Within TM, rhombohedral GaAl6Sb4As3 (space group R3m, no. 160) (ε_biax = -1.5% in the (0001) plane) is found to have a theoretical band gap of 0.50 eV.